First-principles data

[DFT-r2SCAN] monoclinic Ag2ZnSc2S5 in Cm, #8: mean Sc-site bond distance (CN = 4) = 2.453 angstrom